The reaction Si-Si + HCl → Si-Cl + H-Si of one molecule with one Si-Si bond in silicon-rich a-SiN:H ([H] = 13 at.%, cell composition Si52N56H16) (at one 2.28 Å bond picked as typical, with the attacked Si bonded to 2 N and 2 Si, and the leaving Si to 2 N and 2 Si at angles of 86°, 102° and 119° to the bond) was studied in transition-state theory on r2SCAN+rVV10 (remark: not checked against measurements; the glass is a bond-switching model; other bonds change too; the highest of 2 saddles; the attacked bond doesn't fully break; no tunnelling or back reaction), where its log₁₀ A (pre-exponential factor A in s⁻¹, with zero-point correction, 900 °C) equals 13.3.

The reaction Si-OH + CH3OH → Si-OCH3 + H2O of one molecule with one Si-OH bond in OH-containing amorphous SiO2 (OH/Si molar ratio 1/6, cell composition Si36O75H6) (at one 1.61 Å bond picked as typical, with the attacked Si bonded to 4 O, and the leaving O to 1 H and 1 Si at an angle of 123° to the bond) was studied in transition-state theory on r2SCAN+rVV10 (remark: not checked against measurements; the glass is a bond-switching model; other bonds change too; includes the molecule's move from another atom, where it may react more easily; no tunnelling or back reaction), where its log₁₀ A (pre-exponential factor A in s⁻¹, with zero-point correction, 25 °C) equals 14.3, its log10 of the rate constant in s⁻¹ from the pre-reaction complex at 400 °C equals 0.7, its log₁₀ A (pre-exponential factor A in s⁻¹, with zero-point correction, 400 °C) equals 13.5, its log10 of the rate constant in s⁻¹ from the pre-reaction complex at 900 °C equals 6.0 and its log₁₀ A (pre-exponential factor A in s⁻¹, with zero-point correction, 900 °C) equals 13.3.